Calculations on InGa2Te3 in C2/m with r2SCAN with the gap of HSE06, with independent particles yield a maximum refractive index over all polarization directions at a wavelength of 1550 nm of 2.88.
Calculations on beta-Li3PO4 with r2SCAN with the gap of HSE06, with independent particles yield a maximum refractive index over all polarization directions at a wavelength of 1550 nm of 1.56.
With r2SCAN+rVV10 with the gap of HSE06, with independent particles, we obtain for Ag2CdSiSeS3 in Pc a maximum refractive index over all polarization directions at a wavelength of 1550 nm of 2.50.
Calculations on chalcopyrite BeSiAs2 in I-42d with r2SCAN+rVV10 with the gap of HSE06, with independent particles yield a maximum refractive index over all polarization directions at a wavelength of 1550 nm of 3.09.
Calculations on Cu2InBSe4 in I-4 with r2SCAN with the gap of HSE06, with independent particles yield a maximum refractive index over all polarization directions at a wavelength of 1550 nm of 2.91.
Calculations on ScInTe3 in R3m with r2SCAN with the gap of HSE06, with independent particles yield a maximum refractive index over all polarization directions at a wavelength of 1550 nm of 3.18.
With r2SCAN with the gap of HSE06, with independent particles, we obtain for Cd2ZnS3 in Imm2 a maximum refractive index over all polarization directions at a wavelength of 1550 nm of 2.32.
With r2SCAN with the gap of HSE06, with independent particles, we obtain for AgCuCdGeSe4 in I-4 a maximum refractive index over all polarization directions at a wavelength of 1550 nm of 3.08.